Compound; Symmetry; System; Theory; Remark; ΔH_f [eV/atom]
HfIr7; Fm-3m; -; r²SCAN; -; -0.43
Co3Mn2Al2Ni; P-4m2; -; r²SCAN; doubtful: it includes the strain energy of another functional's geometry; -0.45
Mn7Al2; P-3m1; -; BEEF-vdW; doubtful: it includes the strain energy of another functional's geometry; -0.13
PbSn2HgTe4; Imma; Imma order with 46% unlike pairs; PET-OMat-S (machine-learned potential); -; -0.25